{"compound": "PbCdSn₂Se₄", "space_group": "No. 10", "system": "selenium-site iodine (next to 1 Cd, 2 Pb and 3 Sn), on 1 of 16 sublattice sites", "method": "DFT (PBEsol)", "remark": "doubtful", "substitution energy [eV]": 0.50}
{"compound": "BaPdZn₂", "space_group": "No. 160", "system": "zinc-site mercury (site 2 of 2), on 1 of 16 sublattice sites", "method": "DFT (PBEsol)", "substitution energy [eV]": -0.13}
{"compound": "TaTi₂C₃", "space_group": "No. 164", "system": "carbon-site phosphorus (next to 3 Ta and 3 Ti), on 1 of 12 sublattice sites", "method": "optPBE-vdW", "remark": "doubtful: it includes the strain energy of another functional's geometry", "substitution energy [eV]": 1.66}
{"compound": "Ti₂Si₃", "space_group": "No. 194", "system": "titanium-site manganese, on 1 of 16 sublattice sites", "method": "DFT (r2SCAN)", "substitution energy [eV]": 1.21}
{"compound": "Sc₄Zn", "space_group": "No. 139", "system": "zinc-site cadmium, on 1 of 5 sublattice sites", "method": "optPBE-vdW", "substitution energy [eV]": 0.29}
{"compound": "rock-salt PbSe", "space_group": "Fm-3m", "system": "Ca substituting for Pb, 1 in 16", "method": "hybrid DFT (HSE06)", "substitution energy [eV]": -3.10}
{"compound": "ordered ZnS₀.₂₅Te₀.₇₅", "space_group": "No. 38", "system": "tellurium-site selenium (site 1 of 2), on 1 of 12 sublattice sites", "method": "PET-MAD-S 1.6 (machine-learned potential)", "substitution energy [eV]": -0.55}
{"compound": "A15 V₃Sb", "system": "antimony-site silicon, on 1 of 8 sublattice sites", "method": "r²SCAN+SOC", "substitution energy [eV]": -0.86}
{"compound": "IrCoGe₄", "space_group": "No. 123", "system": "iridium-site indium, on 1 of 4 sublattice sites", "method": "r²SCAN+SOC", "remark": "doubtful: it includes the strain energy of another functional's geometry", "substitution energy [eV]": 2.02}
{"compound": "Ti₂W₃N₅", "space_group": "No. 187", "system": "nitrogen-site boron (site 2 of 3), on 1 of 20 sublattice sites", "method": "DFT (r2SCAN)", "substitution energy [eV]": 1.77}
{"compound": "ZrCuGeAs", "space_group": "P4/nmm", "system": "Zn substituting for Cu, 1 in 8", "method": "r²SCAN+rVV10", "remark": "doubtful", "substitution energy [eV]": 0.50}
{"compound": "Ca₅Pd₂", "space_group": "No. 2", "system": "calcium-site tantalum (4-fold site), on 1 of 20 sublattice sites", "method": "DFT (r2SCAN)", "substitution energy [eV]": 2.33}
{"compound": "MgCd5S4Te2", "space_group": "Cm", "system": "Au substituting for Cd (site 3 of 5), 1 in 15", "method": "r²SCAN+D3(BJ)", "remark": "doubtful", "substitution energy [eV]": 1.97}
{"compound": "iron(III) titanate (Fe₂TiO₅)", "space_group": "No. 15", "system": "iron-site cobalt, on 1 of 8 sublattice sites", "method": "DFT (r2SCAN)", "substitution energy [eV]": 1.45}
{"compound": "nickel monotelluride (NiTe)", "space_group": "No. 160", "system": "tellurium-site phosphorus, on 1 of 15 sublattice sites", "method": "SevenNet-l3i5 (machine-learned potential)", "substitution energy [eV]": -0.47}
{"compound": "IrSn", "space_group": "No. 164", "system": "iridium-site germanium, on 1 of 18 sublattice sites", "method": "BEEF-vdW", "remark": "doubtful: it includes the strain energy of another functional's geometry", "substitution energy [eV]": 0.76}
{"compound": "Rb₂NbCl₆", "space_group": "No. 225", "system": "chlorine-site tellurium, on 1 of 24 sublattice sites", "method": "DFT (r2SCAN)", "substitution energy [eV]": 1.95}
{"compound": "Ge₆Si₅C", "space_group": "No. 25", "system": "silicon-site indium (site 2 of 5), on 1 of 20 sublattice sites", "method": "r²SCAN+SOC", "remark": "doubtful: it includes the strain energy of another functional's geometry", "substitution energy [eV]": -0.05}
{"compound": "KAs₄O₆Br", "space_group": "No. 191", "system": "arsenic-site tin, on 1 of 12 sublattice sites", "method": "DFT (r2SCAN)", "substitution energy [eV]": 0.42}
{"compound": "ordered Zr₀.₅Ti₀.₅Te₂", "space_group": "No. 10", "system": "tellurium-site bismuth (next to 1 Ti and 2 Zr), on 1 of 16 sublattice sites", "method": "rVV10", "substitution energy [eV]": 1.33}
{"compound": "Sc₃Ti₂TaN₆", "space_group": "No. 12", "system": "titanium-site niobium, on 1 of 6 sublattice sites", "method": "hybrid DFT (HSE06)", "remark": "doubtful: it includes the strain energy of another functional's geometry", "substitution energy [eV]": 1.35}
{"compound": "Ta2CrCo3", "space_group": "R-3m", "system": "Ni substituting for Co, 1 in 12", "method": "DFT (r2SCAN)", "substitution energy [eV]": -0.05}
{"compound": "ordered HfSSe₀.₅Te₀.₅", "space_group": "No. 6", "system": "hafnium-site yttrium (next to 2 S, 2 Se and 2 Te), on 1 of 8 sublattice sites", "method": "rev-vdW-DF2", "substitution energy [eV]": -0.44}
{"compound": "Rb2H2SeO2Cl4", "space_group": "Cmc21", "system": "N substituting for O (3-fold site), 1 in 8", "method": "r²SCAN+D3(BJ)-ATM", "remark": "doubtful: it includes the strain energy of another functional's geometry", "substitution energy [eV]": 4.87}
{"compound": "TiMo3Se8", "space_group": "P-6m2", "system": "I substituting for Se (site 2 of 4), 1 in 24", "method": "PET-MAD-S 1.6 (machine-learned potential)", "remark": "doubtful: it includes the strain energy of another functional's geometry", "substitution energy [eV]": 1.29}
{"compound": "MgIr₂In", "space_group": "No. 225", "system": "magnesium-site cadmium, on 1 of 8 sublattice sites", "method": "OFR2", "remark": "doubtful: it includes the strain energy of another functional's geometry", "substitution energy [eV]": 1.28}
{"compound": "Ti₄ZnInO₂", "space_group": "No. 187", "system": "titanium-site manganese (site 1 of 2), on 1 of 16 sublattice sites", "method": "DFT (r2SCAN)", "substitution energy [eV]": 1.31}
{"compound": "Ca₃Ni₂Sn₄", "space_group": "No. 12", "system": "tin-site antimony (9-fold site), on 1 of 16 sublattice sites", "method": "PET-OMAD-S (machine-learned potential)", "substitution energy [eV]": -0.31}
{"compound": "indium monobismuthide (InBi)", "space_group": "No. 187", "system": "indium-site tin, on 1 of 18 sublattice sites", "method": "MACE-MPA-0 (machine-learned potential)", "substitution energy [eV]": 0.04}
{"compound": "LaPtPdIn", "space_group": "P-6m2", "system": "Au substituting for Pt, 1 in 8", "method": "r²SCAN+rVV10", "substitution energy [eV]": 0.51}
{"compound": "Sc₅Ge₃", "space_group": "No. 193", "system": "scandium-site molybdenum (8-fold site), on 1 of 20 sublattice sites", "method": "DFT (PBEsol)", "substitution energy [eV]": 1.14}
{"compound": "CuHg₂AlTe₄", "space_group": "No. 31", "system": "aluminum-site nickel, on 1 of 4 sublattice sites", "method": "WC", "remark": "doubtful: it includes the strain energy of another functional's geometry", "substitution energy [eV]": 1.37}